tetragonal AuGaSe2 [#84] by r²SCAN+SOC => electron effective mass 0.89 m0